Ca6Zn5Ga (Cmmm) by r²SCAN => average atomic basin volume of calcium from Bader analysis 15.3 Å^3, average atomic basin volume of zinc from Bader analysis 32.9 Å^3, average atomic basin volume of gallium from Bader analysis 36.3 Å^3